DFT results

| formula | case | theory | remark | result |
|---|---|---|---|---|
| Al(C2H5)Br(ads) → Al(C2H5)(ads) + Br(ads) on Al-terminated γ-TiAl(110) | - | optB88-vdW//rev-vdW-DF2 | this method puts whole depositions too far uphill | reaction energy for separately adsorbed reactants and products 0.10 eV |
| the reaction SiHF3* → SiF3* + H* on Ru/Si-terminated CsCl-type RuSi(110) | - | rev-vdW-DF2 | not checked against measurements; a pose with a barely broken bond is lower | reaction energy for separately adsorbed reactants and products -0.96 eV |
| Ta(CH3)2NCl2* dissociation into Ta(CH3)2Cl2* and N* on the N-terminated ε-TaN(10-11) surface | - | RPBE//rev-vdW-DF2 | this method puts whole depositions too far uphill | reaction energy for separately adsorbed reactants and products 0.52 eV |
| a-SiBCN containing 8 at.% H (Si28B24N54C8H10 cell) | reaction B-C + H2O → B-OH + H-C of one molecule with one B-C bond, at one 1.64 Å bond picked for a low transition state and for a low product, with the attacked B bonded to 1 N and 2 C, and the leaving C to 2 B and 2 Si at angles of 91°, 117° and 121° to the bond | rev-vdW-DF2 on r2SCAN+rVV10 geometries | the same calculation in r2SCAN+rVV10 missed its lab check on reaction energies; the glass is a bond-switching model; this glass's gap and easiest reactions may be those of defects; the molecule splits at another bond first | product-state energy with the free molecule plus empty glass as the zero of energy (negative = more stable) -2.27 eV |